Computed values

According to r²SCAN+rVV10, the reaction O-H* + Pt(MeCp)Me3 → O-Pt(MeCp)Me2* + CH4 (first ligand exchange) on hydroxylated α-Al2O3(0001), with 15.3 bridging OH per nm² (1.37 nm² cell) has a ZPE correction to the activation energy relative to the adsorbed state of -0.14 eV, a zero-point energy correction to the transition-state energy relative to the separated reactants of -0.14 eV, a zero-point correction to the adsorption energy of the unreacted molecule of 0.00 eV and a ΔE_ZPE of reaction, separated products minus separated reactants of -0.10 eV.
According to r²SCAN+rVV10, the etch step (*P)2(*PBr)GaBr → the surface without it + GaBr(g) (GaBr leaving; once the site has reacted with 1 Br2) on bare GaP(110) surface (simulation cell with a 1.25 nm² cross-section parallel to the surface) (remark: a structure isn't fully relaxed; it's only for a move to another site; its electronic state is in doubt; the saddle may be that of another motion) has a zero-point-energy contribution to the activation barrier of -0.06 eV.
According to r²SCAN+rVV10, the etch step (*O)Si(OH)3 + H3PO4(g) → *OH + Si(OH)3(OPO(OH)2)(g) (H3PO4 breaking the last Si-O back bond; once the site has reacted with 2 H2O) on SiO2(101) surface in the α-cristobalite phase with a silanol number of 4.9 OH/nm² (single silanols) (computational cell spanning 1.63 nm² in the surface plane) (remark: the saddle covers only part of the step) has a zero-point energy correction to the barrier relative to the adsorbed reactant of -0.02 eV and a ZPE correction to the transition-state energy relative to the separated reactants of 0.05 eV.
According to r²SCAN+rVV10, the reaction O-H* + Ti(NMe2)4 → O-Ti(NMe2)3* + HNMe2 (first ligand exchange) on Si(111), with one OH on each top Si atom (calculated in a cell of 1.15 square nanometers) (remark: the saddle may be that of another motion) has a zero-point correction to the activation barrier (from an intermediate) of 0.01 eV and a zero-point energy correction to the transition-state energy relative to the separated reactants of -0.03 eV.